Calculated properties

- Mg6IrAg2 [P-3m1]: PBEsol DOS within ~0.2 eV of EF 0.373 states/eV per atom
- WB2 [R-3m]: HSE06 DOS within ~0.2 eV of EF 0.086 states/eV per atom